- bare Cu(111), surface Cu atom (bonded to 9 Cu, and to O of the adsorbate; 0.1 Å above the adsorbate-free surface's top heavy atom; one of 2 alike) beside intact adsorbed Ti(OMe)4, coverage 1.14 per nm²: r2SCAN+rVV10 Cu-Cu bond length (min) 2.52 Å, maximum bond distance r_max(Cu–Cu) 2.59 Å, Cu–O bond length to the adsorbate 2.11 Å